Calculated properties

Within HSEsol, Fe5Al2 in R-3m is found to have a net spin moment of 1.89 μ_B/atom.